DFT results

CdF6FeZn (#9)
functional: r²SCAN
calculated lowest unoccupied minus highest occupied band energy on the Brillouin-zone sampling grid (can exceed the band gap, 0 if smaller than 0.1 eV): 0.00 eV

CoInF5 (Cmcm)
functional: PBE+U
calculated lowest unoccupied minus highest occupied band energy on the Brillouin-zone sampling grid (can exceed the band gap, 0 if smaller than 0.1 eV): 2.90 eV

Mn3O12Y4Zn (#2)
functional: r²SCAN
calculated lowest unoccupied minus highest occupied band energy on the Brillouin-zone sampling grid (can exceed the band gap, 0 if smaller than 0.1 eV): 0.36 eV

In3Lu12Ni2 (#139)
functional: PBE
calculated lowest unoccupied minus highest occupied band energy on the Brillouin-zone sampling grid (can exceed the band gap, 0 if smaller than 0.1 eV): 0.00 eV